Simulation summary

Compound  Symmetry  Case  Method  Remark  Relaxation energy (charge +1, from the geometry of charge 0) [eV]  Huang Rhys factor (charge +1, from the geometry of charge 0)  Effective phonon energy (charge +1, along the +1/0 configuration coordinate) [meV]  Relaxation energy (charge 0, from the geometry of charge +1) [eV]  Huang Rhys factor (charge 0, from the geometry of charge +1)  Effective phonon energy (charge 0, along the +1/0 configuration coordinate) [meV]
monoclinic HfO2  P21/c  Au_Hf defect, total spin moment of 0 μB in the +1 charge state and 1 μB in the 0 charge state, with a metastable structure in the 0 charge state  r²SCAN  one charge is never the lowest (negative U); such values missed their lab check  1.04  21  42  1.15  27  37